Computed values

Calculations on Ag₅Pt₂ in C2/m with r2SCAN yield an elastic modulus c11 of 195 GPa, an elastic modulus c12 of 114 GPa, an elastic modulus c13 of 99.9 GPa, an elastic modulus c22 of 173 GPa, an elastic modulus c23 of 129 GPa and an elastic modulus c33 of 193 GPa.

Calculations on C36H34CoN2O6 in P-1 with r²SCAN+rVV10 yield an energy above hull (E_hull) of 167 meV per atom, a cohesive energy E_c of 5.10 eV atom⁻¹ and a crystallographic density D_x of 1.45 g/cm^3.

With r2SCAN, we obtain for ZrZnIn2 in P4/mmm an unscreened Drude plasma frequency ħω_p of 5.27 eV, a lowest volume plasmon energy E_p of 13.20 eV, a solar absorptance of an opaque sample of 45 %, a fraction of daylight transmitted by a 10-nm-thick film of 14 %, a width of the hyperbolic region of 0.00 eV and an average interband dielectric loss factor ε″ over the 800–2500 nm band of 12.

With r²SCAN shifted to the HSE06 gap, we obtain for Sn(PO4)(OH) in P-1 a refractive index for 589 nm light polarised at an angle of 10° to the a-axis of 1.66, a 589 nm refractive index for polarization 41° off the c-axis of 1.66 and a RI at 589 nm (vibration direction 24° from b) of 1.69.